Computed values

Compound; Symmetry; Case; Theory; Remark; Result
o-HfO2; #29; Al_Hf-Ti_Hf pair; HSE06; the host may rearrange around Al_Hf–Ti_Hf(+1); Eb ((Al_Hf-Ti_Hf)^{1+} from Al_Hf^{0} + Ti_Hf^{1+}, energy cost of separating the pair) 0.35 eV
monoclinic ZrO2; P21/c; F on O's site next to Ga on Zr's site; HSE06; "the host may rearrange around F_O–Ga_Zr(+2); the host may rearrange around Ga_Zr(+2)"; Eb (Fermi level at the host's own trapped hole's level, energy cost of separating the pair) -0.03 eV
ordered Hf0.5Zr0.5O2; #7; La_Zr-Y_Hf pair, long-range-ordered alloy; PBE0; -; "Eb ((La_Zr-Y_Hf)^{0} from La_Zr^{0} + Y_Hf^{0}, energy cost of separating the pair) 0.72 eV; Eb ((La_Zr-Y_Hf)^{2-} from La_Zr^{1-} + Y_Hf^{1-}, energy cost of separating the pair) -0.10 eV"
4H-SiC; P63mc; Cl on C's site next to P on C's site; HSE06; Cl_C–P_C(+4) may not be converged; Eb ((Cl_C-P_C)^{4+} from Cl_C^{3+} + P_C^{1+}, energy cost of separating the pair) -1.31 eV